Calculated properties

Q: What does r2SCAN give for silica (SiO2) in P41212 (low cristobalite, [100] uniaxial tensile loading, transverse and shear stresses relaxed) (remark: this method missed its lab check)?
A: The ideal tensile strength (ITS, first local maximum in true stress) is 50.1 GPa and the ideal strength to Young's modulus ratio is 0.855.

Task: estimate the RPBE result for indium nitride (InN) in P63mc (wurtzite, uniaxial tension along [2-1-10], all other stress components relaxed) (remark: the same calculation in r2SCAN missed its lab check).
Answer: ideal tensile strength (ITS, first local maximum in true stress) 18.9 GPa

Q: What does r2SCAN give for AlN in F-43m (in tension along [110], other stresses relaxed) (remark: this method missed its lab check)?
A: The ideal tensile strength (ITS, first local maximum in true stress) is 33.0 GPa and the ideal strength to Young's modulus ratio is 0.096.

Q: What does r2SCAN give for an ordered alloy with Mn substituting for 1 of 16 Mo atoms in molybdenum (Mo) in Im-3m (Mo15Mn cell in Pm-3m, no net charge, uniaxial-stress tension in [100], other stress components zero) (remark: not checked against measurements; earlier instabilities weren't tested)?
A: The ideal tensile strength (ITS, first local maximum in true stress) is 27.7 GPa, the engineering strain at the peak of the tensile stress–strain curve is 12.5 % and the Δσ_ideal/σ_ideal(pure host) is -12.2 %.

Q: What does r2SCAN give for rhodium silicide (RhSi) in P213 (B20 structure, tension along [110], transverse stresses relaxed) (remark: this method missed its lab check)?
A: The ideal tensile strength (ITS, first local maximum in true stress) is 18.0 GPa and the ideal strength to Young's modulus ratio is 0.070.

Task: estimate the RPBE result for trimolybdenum silicide (Mo3Si) in Pm-3n (structure type Cr3Si, tensile axis ∥ [111], other σ_ij = 0) (remark: the same calculation in r2SCAN missed its lab check).
Answer: ideal tensile strength (ITS, first local maximum in true stress) 28.5 GPa

Q: What does PBEsol give for boron nitride (BN) in P63mc (wurtzite, uniaxial tension along [0001], all other stress components relaxed) (remark: the same calculation in r2SCAN missed its lab check)?
A: The ideal tensile strength (ITS, first local maximum in true stress) is 60.5 GPa.